First-principles data

When tetragonal CuPN$_{2}$ (space group I-42d, no. 122) is calculated with DFT-r2SCAN, the net moment is 0.00 μB/atom. When CaCu2Zn9 (space group I41/amd) is calculated with DFT-r2SCAN, the net moment is 0.00 μB/atom. When orthorhombic Ni$_{3}$Co$_{13}$ (space group Amm2, no. 38) is calculated with DFT-r2SCAN, the net moment is 1.59 μB/atom. When tetragonal Ga$_{3}$CoYGe (space group I4/mmm, no. 139) is calculated with DFT-r2SCAN (remark: the magnetic order is undecided), the net moment is 0.12 μB/atom. We ran DFT-r2SCAN on tetragonal SnGaCuSe$_{4}$ (space group I-4, no. 82) and found that its net moment is 0.00 μB/atom. We ran DFT-r2SCAN on monoclinic Li$_{3}$ScB$_{2}$O$_{6}$ (space group P2$_{1}$/c, no. 14) and found that its net moment is 0.00 μB/atom. When orthorhombic V$_{3}$CaO$_{7}$ (space group Pnma, no. 62) is calculated with r²SCAN+U (remark: the magnetic order is undecided), the net moment is 0.00 μB/atom. When monoclinic ordered SnTe$_{0.75}$Se$_{0.25}$ (space group P2/c, no. 13) is calculated with r²SCAN+rVV10, the net moment is 0.00 μB/atom. When tetragonal Zn$_{2}$CdZr$_{2}$ (space group P4/mbm, no. 127) is calculated with DFT-r2SCAN, the net moment is 0.00 μB/atom. When cubic NiMg$_{3}$O$_{4}$ (space group Pm-3m, no. 221) is calculated with r²SCAN+U, the net moment is 0.00 μB/atom. When tetragonal Pt$_{2}$MnTi (space group I4/mmm, no. 139) is calculated with DFT-r2SCAN, the net moment is 0.00 μB/atom. When TiO (space group Fm-3m) is calculated with DFT-r2SCAN, the net moment is 0.00 μB/atom. We ran DFT-r2SCAN on monoclinic W$_{2}$As$_{3}$ (space group C2/m, no. 12) and found that its net moment is 0.00 μB/atom. When CaIrF6 (space group R-3) is calculated with r²SCAN+rVV10 (remark: the magnetic order is undecided), the net moment is 0.12 μB/atom. We ran DFT-r2SCAN on orthorhombic molybdenum nickel boride and found that its net moment is 0.00 μB/atom. When L21 GaHfPd$_{2}$ is calculated with DFT-r2SCAN, the net moment is 0.00 μB/atom.